Computed values

| compound | symmetry | system | method | remark | result |
|---|---|---|---|---|---|
| perovskite LaScO3 | - | (001) film at -3% biaxial strain, space group P21/m, pseudocubic axes a ≤ b | LDA | the same calculation in r2SCAN+rVV10 missed its lab check; r2SCAN+rVV10 missed a lab check of how strain shifts anatase's soft mode | frequency of the soft mode polarized along a 180 cm⁻¹; ω_soft (E ∥ b) 149 cm⁻¹; soft-mode frequency (E ∥ c) 103 cm⁻¹; soft-mode fraction of the ionic dielectric constant along a 0.13; ratio of the soft-mode dielectric strength to the ionic permittivity along b 0.45; soft-mode fraction of the ionic dielectric constant along c 0.10 |
| the aqueous cleavage of the Si-H bond of SiH(GeH3)2-H (a cluster model of SiGe) by HF | - | 3 further explicit waters, etchant at 1 mol/L, associative path | ωB97M-V/C-PCM//B3LYP-D4 | this method missed its lab check | ΔGRC relative to isolated reactants (T = 25 °C) 45.6 kJ mol⁻¹; G_rel of the intermediate (adduct, 25 °C, separated reactants as reference) 92.2 kJ mol⁻¹; Gibbs free energy of TS2 (Si–H bond cleavage with H transfer) relative to the separated reactants at 25 °C 99.4 kJ mol⁻¹; Gibbs energy ΔG of the post-reactive complex relative to the reactants at infinite separation (25 °C) -31.9 kJ mol⁻¹ |
| bare C54-TiSi2(001) | - | reaction Ru(tmm)(CO)3 → Ru(tmm)(CO)2* + CO* (Ru(tmm)(CO)3 = tricarbonyl(trimethylenemethane)ruthenium) at a full inhibitor layer of butanethiol (bound by BuSH → C4H9S* + H*; 5.1 per nm²), 1.57 nm² cell, gas at 10 Pa | transition-state theory on optB88-vdW//r2SCAN+rVV10 | not checked against measurements; a surface atom is drawn up, over an unknown barrier; from a constrained structure, not a true saddle; other bonds change too; the slab has a lower form; with estimated vibrations | decadic logarithm of the rate coefficient in s⁻¹ for reaction out of the adsorbed state at 250 °C -24.2 |
| gaseous Ge(SH)3 | - | name: tris(sulfanyl)germanium | binary-encounter-Bethe (BEB) theory on Hartree-Fock orbitals with an ωB97M-V threshold | not checked against measurements | total electron-impact ionization cross section at 70 eV 15.0 Å²; total electron-impact ionization cross section at 100 eV 14.0 Å²; total electron-impact ionization cross section at 200 eV 10.3 Å²; total electron-impact ionization cross section at 500 eV 5.74 Å²; total electron-impact ionization cross section at 1000 eV 3.40 Å² |
| [Al(C4H3O6)(H2O)3](aq) | - | octahedral, singlet, ligand bound by 1 alcohol O and 2 carboxyl O, protonated at alcohol O; ligand, in any protonation state: L-tartrate | ωB97M-V/SMD//B3LYP-D4 with no outer waters | - | Wiberg bond order from Al to the ligand's alcohol O 0.50; lowest Wiberg bond index (WBI) among the Al–carboxyl O bonds 0.40; WBI_max for Al–O(carboxyl) 0.41; smallest Wiberg bond order among the Al–OH2 bonds 0.33; largest Al–water Wiberg bond order 0.34 |
| an O vacancy near the interface of amorphous SiO2 on amorphous InGaZnO4 | - | 2.2 Å into the amorphous InGaZnO4 from interface 2, total charge 0, reaction: the O vacancy + H2 → 2 H on its cations | r2SCAN + harmonic transition-state theory | one path at one site in one model; an end point may not be fully relaxed; only H's modes are counted; no tunnelling; not checked against measurements | forward H/D kinetic isotope effect at 125 °C 3.6; forward H/D kinetic isotope effect at 400 °C 2.5 |
| Al2O3 on In0.5Ga0.5As(110) | - | As atom (bonded to 2 Ga at 2.42 to 2.49 Å and 1 In at 2.56 Å; 0.8 Å into the In0.5Ga0.5As from the interface) in a stack | r2SCAN ΔSCF on HSE06 geometries | atoms' shifts narrowly missed their lab check; one small model of the interface; the alloy is an ordered stand-in | As 3d core-level shift with respect to the mean binding energy in the In0.5Ga0.5As interior -0.50 eV |
| thermal atomic layer deposition of iridium on Ir(211) from sequential pulses of (MeCp)Ir(cod), O3 and H2 | - | doses: 10 Pa for 2 s then 100 Pa for 10 s then 100 Pa for 10 s, with 5 s purges, cod: 1,5-cyclooctadiene | a mean-field microkinetic model on optB88-vdW//rev-vdW-DF2 (worse than guessing on published processes) | this model missed its lab check; every site acts as a step edge in the model; the precursor already loosens a ligand as it lands; the model has no sink for the precursor's carbon, so any that stays limits growth; self-limited growth | net Ir loading per cycle at T = 300 °C 1.7 atoms/nm² |
| lanthanum- and titanium-doped Pca2_1 ZrO2 with the two dopants on 6.25% and 3.12% of the cation sites respectively and 1.56% of the O sites vacant for charge compensation | - | stress-free, one quasi-random Zr29La2TiO63 cell | r2SCAN+rVV10 | not checked against measurements | tr(ε∞)/3 5.06 |
| gaseous SeHMe | - | name: hydrido(methyl)selenium | PBE0-D3(BJ)//ωB97X-D3(BJ) | - | vertical ionization energy 8.90 eV |
| amorphous InGaZnO4 | - | O atom (bonded to 2 In and 1 Zn; 3.00 Å from the defect) at interstitial H (charge -1; as a hydroxyl; nearest metals Zn at 2.4 Å, Zn at 2.4 Å, Zn at 2.5 Å, In at 2.7 Å and Ga at 2.8 Å) | r²SCAN | such values missed their lab check; a learned potential made the glass; metals trap two of the electrons, and in HSE06 such forms are almost never as stable as charge +1; includes a lasting rearrangement of the glass | ¹⁷O C_Q 4.85 MHz; quadrupole asymmetry parameter η 0.28 |
| gas-phase dissociative electron attachment e⁻ + HfCl3(StBu) → HfCl3⁻ + StBu | - | - | ωB97M-V//ωB97X-D3(BJ) | not checked against measurements | thermodynamic threshold (T = 0 K) 2.62 eV |
| clean W(110) | - | reaction MoOCl4 → MoOCl3* + Cl* at a full inhibitor layer of acetylacetone (enol) (bound by Hacac → C5H7O2* + ½ H2; 2.7 per nm²), less one molecule per cell,, 1.48 nm² cell | r2SCAN+rVV10 | not checked against measurements | ΔETS (vs. separated reactants) -5.16 eV; activation energy Ea referenced to the adsorbed state 0.95 eV |
| 5-atom Rh nanocluster on ML h-BN | - | lowest form found, unreacted with the surface | PBEsol | the same calculation in r2SCAN+rVV10 missed its lab check | average adatom–adatom binding energy per atom of the cluster, isolated-adatom reference (positive = attractive) 2.17 eV; E_(N−1) + E1 − EN (adsorbed clusters and isolated adatom) 3.02 eV; formation energy per atom relative to the bulk metal 2.81 eV; binding energy per atom relative to free atoms (positive = bound) 3.86 eV; E_3 + E_2 − EN (adsorbed clusters, N the total number of atoms) 4.72 eV |
| clean Cu(111) | - | ordered monolayer of the carboxylic acid C5H10O2 (R-COOH → RCOO* + ½ H2, R = butyl), 5.21 molecules per nm², 2 per cell | BEEF-vdW on rev-vdW-DF2 geometries | not checked against measurements | SAM formation energy per molecule vs the unfunctionalized surface and gas-phase precursor (negative if exothermic) -0.54 eV; substrate work function before coating 4.99 eV |
| one Bi atom on substrate-free monolayer 1H-MoSe2 with a Mo-centred vacancy including three of its first-shell Se atoms (cut from the top face) | - | - | rev-vdW-DF2 on r2SCAN+rVV10 geometries | not checked against measurements; leaving the opening costs more | crossing barrier from the upper face to the lower face, with the landed adatom as initial state 1.32 eV; permeation barrier through the sheet from the lower side, relative to the adsorption site where the atom lands 1.25 eV |
| Sn at the bcc Mo Σ13 (431)[-111] symmetric tilt boundary | - | most stable site, one solute atom per 1.01 nm² | r²SCAN | - | nearest Mo neighbor distance of the Sn solute 2.78 Å; Bader charge of the Sn solute -0.13 e; Voronoi volume VV of solute Sn 18.9 Å³ |
| two-atom system of uncharged Tc and Au in free space | - | lowest electronic state found, head-on collision, by centre-of-mass energy | scalar-relativistic MP2 | not checked against measurements | distance of closest approach at 1 eV 1.984 Å; distance of closest approach at 3 eV 1.890 Å; distance of closest approach at 10 eV 1.703 Å; distance of closest approach at 30 eV 1.472 Å; distance of closest approach at 100 eV 1.205 Å |
| one Li atom on free-standing monolayer 1H-MoSe2 with one Mo vacancy | - | - | RPBE on r2SCAN+rVV10 geometries | the same calculation in r2SCAN+rVV10 missed its lab check | adsorption energy at the most stable site, relative to the isolated atom (positive = bound) 3.61 eV; energy at the most stable site relative to an adatom on the pristine sheet -2.53 eV |
| gas-phase DEA reaction H3PO3 + e⁻ → PO(OH)2 + H⁻ | - | parent molecule: phosphonic acid | ωB97M-V//ωB97X-D3(BJ) | not checked against measurements | thermodynamic threshold (T = 0 K) 3.17 eV |
| the second transition state in the aqueous cleavage of the Si-N bond of Si(NHSiH3)2(OH)-NHSiH3 (a cluster model of silicon nitride) by HF with H3O⁺ | - | 3 further explicit waters, etchant at 1 mol/L, its parts already together, associative path; at this point: H transfer | B3LYP-D4/C-PCM | - | d(Si–N) for the bond to the leaving group 1.978 Å; absolute value of the imaginary frequency 898 cm⁻¹ |
| pseudomorphic Re overlayer on Pd(110) | - | - | RPBE | the same calculation in r2SCAN+rVV10 missed its lab check on wetting; the program warned about an electronic state; the slab's magnetism may be an artefact | energy per atom to add ML 1, referenced to strain-free bulk metal (negative if wetting) 1.64 eV; energy per atom to add ML 2, referenced to strain-free bulk metal -0.32 eV; energy per atom to add ML 3, referenced to strain-free bulk metal -0.14 eV; difference in surface energy between the 1 ML-covered and clean substrate, film atoms referenced to the bulk metal 2.35 J/m²; average energy per atom to desorb the whole first monolayer as free atoms 5.40 eV; energy per film atom to move the first monolayer from on top of the substrate to just below its top layer -1.06 eV |
| tetragonal zirconia (ZrO2) | P4_2/nmc | substitutional Ba on the Zr site, with the pure elements as reservoirs | rev-vdW-DF2 with HSE06 band edges | not checked against measurements | midgap formation energy 5.19 eV; stable charge state q at midgap EF -2 e |
| the gas-phase reaction Rh(acac)(C2H4)2 + H2 → RhH(C2H4)2 + Hacac | - | acac: acetylacetonato | CCSD(T)//PBE0-D3(BJ) | not checked against measurements | reaction enthalpy ΔHr at T = 298 K 140.9 kJ mol⁻¹ |
| atomic H adsorbed on Ru(0001) precovered with 2.9 tmm per nm² | - | 1.02 nm² cell, tmm: trimethylenemethane | optB88-vdW//rev-vdW-DF2 | the same calculation in rev-vdW-DF2 missed its lab check on clean surfaces | formation energy referenced to gas-phase H2 -0.35 eV; ΔΔE_ads vs. clean surface (positive = weaker binding) 0.20 eV |
| NH3 on 1 ML OH-capped Si(111) (one OH atop each top Si) | - | coverage 0.87 per nm², intact | CCSD(T)-corrected RPA+rSE//r2SCAN+rVV10 | not checked against measurements; an idealized termination | E_ads (negative for stable adsorption) -0.66 eV |
| electron-induced heterolytic cleavage FeOCl2 → FeCl2⁺ + O⁻ in the gas phase | - | - | B2GP-PLYP-D3(BJ)//ωB97X-D3(BJ) | not checked against measurements; spin-contaminated | thermodynamic threshold (T = 0 K) 10.20 eV |
| non-crystalline In-Ga oxide of metal composition In:Ga = 3:1 | - | In atom (bonded to 5 O at 2.08 to 2.31 Å), defect-free, quenched sample 3 | r²SCAN | such values missed their lab check, which had only other elements; a learned potential made the glass | ¹¹⁵In quadrupolar coupling constant C_Q -307 MHz; quadrupole asymmetry parameter η 0.24 |
| B2 adsorbed on Si-terminated MnP-type RhSi(011) (axes b < a < c) | - | - | optB88-vdW//rev-vdW-DF2 | the same calculation in rev-vdW-DF2 missed its lab check | ΔEf [BH3(g)/H2(g) reference] -0.39 eV |
| Ga dangling bond (backed by three N) with Si in place of the Ga near the interface of Al2O3 on Al0.25Ga0.75N(0001) | - | 0.8 Å into the Al0.25Ga0.75N from interface 1, the Ga face, (0001), of Al0.25Ga0.75N against Al2O3 | HSE06 | one site in one model | net spin magnetic moment in charge state +1 1 μB; length of the shortest bond formed by the Si atom, with N, charge state +1 1.791 Å; IAO-based partial atomic charge on Si at total charge +1 1.11 e; largest Hirshfeld atomic magnetic moment, on Si, in charge state +1 0.55 μB |
| orthorhombic HfAl | Cmcm | off-center C on Al's site | r2SCAN + defect scattering theory | not checked against measurements | Tr(Δρ0)/(3c) (c → 0) 45.1 μΩ cm per at.%; dρ_0,a/dc (c → 0) 16.2 μΩ cm per at.%; b-axis residual resistivity per atomic percent in the dilute limit 63.6 μΩ cm per at.%; c-axis residual resistivity per atomic percent in the dilute limit 55.4 μΩ cm per at.% |
| NH2/NH3-terminated AlN(0001), with NH2 on 3/4 and NH3 on 1/4 of the topmost Al atoms | - | reaction N-H* + HfCpCl3 → N-Hf(C5H5)Cl2* + HCl (HfCpCl3 = trichloro(cyclopentadienyl)hafnium), 1.00 nm² cell | optB88-vdW//r2SCAN+rVV10 | r2SCAN+rVV10 missed its lab check on barriers; the polar slab has an unscreened field | activation energy Ea referenced to the adsorbed state 1.09 eV; ΔETS (vs. separated reactants) 0.33 eV |